Simulation summary

r2SCAN+rVV10 shifted to the HSE06 gap predicts that FSe2 [P1] has a refractive index at long wavelengths of 2.69, an electronic permittivity of 7.26, a refractive index at 589 nm of 3.43, a birefringence at long wavelengths of 0.971, a birefringence at 589 nm of 2.289 and an onset of direct absorption at 1 per μm of 1.88 eV.
r2SCAN+U shifted to the HSE06 gap predicts that FeLi2O4Sc [Imma] has a refractive index at long wavelengths of 2.01, an electronic permittivity of 4.02, a refractive index at 589 nm of 2.07, a birefringence at long wavelengths of 0.025, a birefringence at 589 nm of 0.039 and a Abbe number of 22.
r2SCAN shifted to the HSE06 gap+SOC predicts that BiIn3S6 [P2_1/m] has a refractive index at long wavelengths of 2.96, an electronic permittivity of 8.77, a refractive index at 589 nm of 3.54, a birefringence at long wavelengths of 0.168, a birefringence at 589 nm of 0.230 and an onset of direct absorption at 1 per μm of 2.07 eV.
r2SCAN shifted to the HSE06 gap gives Au2F8Zn [P4/mcc] a refractive index at long wavelengths of 1.70, an electronic permittivity of 2.90, a refractive index at 589 nm of 1.73, a birefringence at long wavelengths of 0.108, a birefringence at 589 nm of 0.119 and a Abbe number of 33.